First-principles data

Formula & Symmetry & System & Theory & Result \\
\hline
RhTeBr & P3m1 & Mn substituting for Rh, 1 in 9 & HSE06 & calculated highest occupied to lowest unoccupied eigenvalue gap 0.000 eV; net magnetic moment of the simulation cell (spin only) 4 Bohr magnetons; maximum spin magnetic moment on a single atom 4.365 Bohr magnetons \\
ordered HfSnS2.5Se1.5 & P3m1 & Cl on the S site (Cl_S) (site 4 of 5), 1 in 15 & r2SCAN+D3(BJ)-ATM & calculated highest occupied to lowest unoccupied eigenvalue gap 0.000 eV \\
zinc-blende InAs & F-43m & Cl on the As site (Cl_As), 1 in 16 & PBEsol+D3(BJ) & calculated highest occupied to lowest unoccupied eigenvalue gap 0.000 eV \\
β-PbO2 & - & Br on the O site (Br_O), 1 in 16 & WC & calculated highest occupied to lowest unoccupied eigenvalue gap 0.000 eV \\